DFT results

tetragonal Zn4MgSr2Si3 in P-4m2
functional: r2SCAN
imaginary dielectric function ε_2 (interband only) at 3 eV: 19
imaginary dielectric function ε_2 (interband only) at 5 eV: 6.2

monoclinic PdMg11La in C2/m
functional: r2SCAN
imaginary dielectric function ε_2 (interband only) at 3 eV: 9.4
imaginary dielectric function ε_2 (interband only) at 5 eV: 2.1

orthorhombic Ga2Ti in Cmmm
functional: r2SCAN
imaginary dielectric function ε_2 (interband only) at 3 eV: 16
imaginary dielectric function ε_2 (interband only) at 5 eV: 19

Ti2Pd3Ag in P4/mmm
functional: r2SCAN
imaginary dielectric function ε_2 (interband only) at 3 eV: 18
imaginary dielectric function ε_2 (interband only) at 5 eV: 8.0